Formula & System & Method & Remark & Transition level above valence band of amorphous InGaZnO4 (+3/+2) [eV] \\
\hline
N-on-O substitutional defect near the amorphous Al₂O₃/amorphous InGaZnO₄ heterointerface & distance from interface 2 into the amorphous InGaZnO₄: 2.7 Å & HISS & one site in one model; includes a wider rearrangement of the stack; an unsure charge correction; the same calculation in HSE06 missed its lab check & 1.80 \\